First-principles data

1. Mg2Zn4Se2S3Te (Cm): r²SCANh calculated band gap 2.16 eV
2. TaRu2 (I4_1/amd): HSE06 DOS near EF (about ±0.4 eV) 0.716 states/eV per atom
3. Pt2CuAl (I4/mmm), Ga_Al, 1 in 8: r2SCAN DOS near EF (about ±0.4 eV) 0.241 states/eV per atom
4. Li2NiO3 (C2/m): PBEsol+SOC calculated band gap 0.94 eV
5. BiSbTe2Se, Te_Se[0] (next to 3 Sb) in a sheet, 20-atom cell: PBEsol+D3(BJ) (remark: doubtful) ionization energy 5.17 eV
6. K2ZnTe2 (C2/c), K_i[0], 30-atom cell: r2SCAN max. displacement of host atoms 0.472 angstrom
7. NbWMoCo5 (Amm2): r²SCAN+rVV10 DOS near EF (about ±0.4 eV) 0.872 states/eV per atom, spin polarization P close to the Fermi level -7.71 %, largest local spin magnetic moment μ_spin 1.382 μB
8. InGa3P3As (Pm): PBEsol electron band mass 0.09 m_e
9. Sb2SeTe2 (P2/m), isolated sheet, 1 layer: rVV10 cleavage energy 0.43 J m⁻²
10. HfTi2N2 (Immm), (010) surface, 8.2 Å film: PBEsol work function Φ 3.11 eV
11. SrCaCr2O8 (I-4m2), (100) face, 7.4 Å film: HSEsol calculated minimum direct band gap 4.242 eV
12. Cu2CdGeTe4 (I-42m), Mn substituting for Cd, 1 in 5: HSE06 calculated width of the largest electronic gap close to EF 0.752 eV, calculated energy separation between the highest filled and lowest empty states 0.752 eV, net spin magnetisation per cell 5 μB, largest local spin magnetic moment μ_spin 4.637 μB
13. CaLaRh2 (P4/mmm), V_Rh[0], 32-atom cell, from the pure elements: HSE06 (remark: doubtful: it includes the strain energy of another functional's geometry) defect formation energy 0.98 eV
14. CsScS2 (R3m), (11-20) surface, 13.4 Å film: r2SCAN surface formation energy 0.41 J m⁻²
15. Mg3RhPt2 (P-3m1), Cd substituting for Mg (next to 4 Pt and 4 Rh), 1 in 24: r2SCAN substitution energy 1.00 eV
16. Fe5Al2Si (Fmmm), Ga_Si, 1 in 4: TM DOS near EF (about ±0.4 eV) 0.649 states/eV per atom, net spin magnetisation per cell 0.004 μB, largest local spin magnetic moment μ_spin 2.065 μB
17. Zn10S2TeSe7 (P1), close pair: Stillinger-Weber (force field) (remark: doubtful: the cell, or its vacuum, may be too small for this result) energy change ΔE on forming the pair from isolated defects -0.009 eV
18. YScGa (P4/nmm): r2SCAN DOS near EF (about ±0.2 eV) 1.150 states/eV per atom
19. PbBrI (Pnma), (001) face, 10.6 Å film: GW (G0W0 from r²SCAN) calculated band gap 3.73 eV
20. Cd6S5Se (C2), V_S[0] (site 2 of 3), 36-atom cell, from the pure elements: HSE06 (remark: doubtful: it includes the strain energy of another functional's geometry) defect formation energy 3.00 eV
21. Ti5Sb (Cmmm), (010) surface, 13.0 Å film: PBEsol surface formation energy 2.26 J m⁻²
22. Ge5Si2 (R3m), V_Ge[0] (site 1 of 10), 42-atom cell, Si-rich: r2SCAN (remark: doubtful) defect formation energy 2.81 eV
23. Li3RhH4 (Cmcm), Ir_Rh, 1 in 8: GW (G0W0 from PBEsol) calculated width of the largest electronic gap close to EF 0.394 eV, calculated energy separation between the highest filled and lowest empty states 0.394 eV
24. TlAsTe2 (R3m), (11-20) face, 8.3 Å film: PET-OMat-S (machine-learned potential) surface formation energy 0.13 J m⁻²
25. B1 MgO, Pt_Mg, 1 in 27: vdW-DF net spin magnetisation per cell 2 μB, largest local spin magnetic moment μ_spin 1.256 μB
26. SrCaTi2O6 (I-42m), (100) face, 5.4 Å film: PBEsol calculated minimum direct band gap 3.299 eV
27. SrIrRhO6 (P312): LDA magnetic moment 0.00 μB/atom
28. Ca2Pd3AgSb4 (P-4m2), Ca_Pd[0] (5-fold site), 30-atom cell: r2SCAN average outward breathing displacement of the defect's nearest neighbours 0.300 angstrom, max. displacement of host atoms 0.483 angstrom
29. Sc10In3Te3 (P-62m), Sn substituting for In, 1 in 6: r²SCAN+SOC (remark: doubtful: it includes the strain energy of another functional's geometry) substitution energy -0.57 eV
30. Co3Al3Si (R-3m), Ga_Si, 1 in 4: r2SCAN (remark: doubtful) substitution energy 0.31 eV
31. Pd8In2Bi (Cmmm), Sn_In, 1 in 6: r2SCAN substitution energy -0.03 eV
32. BaMn2Ge2 (I4/mmm), (100) surface, 8.1 Å film: PBEsol magnetic moment 0.85 μB/atom